{"formula": "ordered InSe0.5S0.5", "sg": "#160", "xc": "LDA (VWN)", "theoretical smallest direct gap [eV]": 0.365}
{"formula": "ordered Hf0.5Zr0.5O2", "sg": "#65", "xc": "GGA-PBEsol", "energy relative to the R-3m structure [meV/atom]": 9.85}
{"formula": "ordered Ge0.5Si0.5O2", "sg": "#109", "xc": "GGA-PBEsol", "hole mass (harmonic mean over directions) [m_e]": 1.260}
{"formula": "ordered W0.5Mo0.5O3", "sg": "#11", "case": "+1.5% biaxial strain in the (001) plane", "xc": "HSE06@PBE", "theoretical smallest direct gap [eV]": 3.848}
{"formula": "In2AlP2As", "sg": "#156", "xc": "PW91", "remark": "doubtful: it includes the strain energy of another functional's geometry", "formation energy [eV/atom]": -0.34}
{"formula": "MgCu2-type ZrW2", "case": "+0.75% biaxial strain in the (001) plane", "expt.": "unstrained ZrW2 (Fd-3m): band gap 0 eV (a metal, no gap)", "xc": "GGA-PBE", "theoretical band gap [eV]": 0.00}
{"formula": "Tc2N", "sg": "P63/mmc", "xc": "GGA-PBE", "density of states within about 0.2 eV of the Fermi level [states/eV per atom]": 0.536}
{"formula": "Cu2Co3Ni3", "sg": "#166", "xc": "PET-OMat-S (machine-learned potential)", "remark": "without LO-TO splitting", "highest zone-center phonon frequency [cm-1]": 264}